At the derived from G0W0 with the Bethe-Salpeter equation (from r²SCAN) level, BaHCl (P4/nmm) shows a calculated optical bandgap mismatch relative to a target of 3.9 eV of 1.34 eV.